First-principles data

| Compound | Symmetry | Case | experiment | Theory | Result |
|---|---|---|---|---|---|
| VPtSe2Te2 | Cm | sheet, 2 layers | - | PBE+D3(BJ) | density of states within about 0.2 eV of the Fermi level 0.519 states/eV per atom; spin polarisation near the Fermi level 50.40 %; largest spin moment on one atom 0.919 μB |
| BCa3N3 | P4/mmm | (110)-oriented surface, 12.6 Å thick film | - | PBE0@PBE | theoretical smallest direct gap 2.416 eV |
| 2H-zinc selenide | - | Cu_{Zn} center, biaxial ε_∥ = +2% on (0001), 8.33% Cu | undoped ZnSe (wurtzite, P63mc): band gap 2.8 eV (0 K, direct) | PBE | theoretical widest gap near the Fermi level 1.041 eV; theoretical gap between filled and empty levels 0.000 eV |
| Mo4SeTe7 | Pm | Al_{Mo} center (site 2 of 4), 12.5% Al doping | - | LDA | theoretical gap between filled and empty levels 0.000 eV |
| GaAl5 | C2/m | - | - | PET-OMAD-S (machine-learned potential) | formation energy 0.01 eV/atom |
| GeO4Si | I41md | (110)-oriented surface, 6.5 Å thick film | - | PBE | electron affinity 5.54 eV |
| Ba3SrNb2O9 (barium strontium niobium oxide) | P-3m1 | Mo_{Nb} center, substituted fraction x = 1/4 | - | PBE0 | theoretical widest gap near the Fermi level 2.012 eV; theoretical gap between filled and empty levels 1.890 eV; net spin moment of the cell 1 μB; largest spin moment on one atom 0.786 μB |
| CoNiCu intermetallic | P3m1 | - | - | EAM (force field) | shear modulus (Hill average) 70.31 GPa; Young's modulus (Hill average) 183.2 GPa; elastic constant C11 275.9 GPa; elastic constant C12 108.6 GPa; elastic constant C13 82.75 GPa; elastic constant C33 291.1 GPa |
| LaMn2Ir2As12 (lanthanum manganese iridium arsenide) | C2/m | - | - | HSE06 | net magnetic moment 0.06 μB/atom |
| O3-NaTiO2 | R-3m | neutral Ti-on-Na antisite, 28-atom cell, from the pure elements | - | PET-OMat-S (machine-learned potential) | formation energy 0.82 eV |
| Ag2Li2OS | Immm | - | - | SevenNet-0 (machine-learned potential) | formation energy -0.82 eV/atom |
| Ge2HfSi2Ti | F222 | (110)-oriented surface, 6.5 Å thick film | - | LDA | work function 4.72 eV |